compound	space group	functional	remark	formation energy per atom [eV/atom]
B4 In1 P5	R3m, No. 160	MS-B86bl	doubtful: it includes the strain energy of another functional's geometry	-0.23